Simulation summary

Task: estimate the DFT (LDA) result for Ca₄AsSbO in I4mm, #107 (+1.6% (100) biaxial strain).
Answer: computed band gap 0.90 eV

Q: What does WC give for C11b PdTi₂ (-1.5% (110) biaxial strain)?
A: The computed band gap is 0.00 eV.

Q: What does hybrid DFT (HSE06) give for Mg2Zn3Se4Te in R3m (-3.6% uniaxial strain along [1-100])?
A: The computed band gap is 1.32 eV.

Q: What does hybrid DFT (HSE06) give for SnCd₄Te₅ in I4/mmm, #139 (with the lattice vectors of Ca₄SnTe₅)?
A: The computed band gap is 0.00 eV.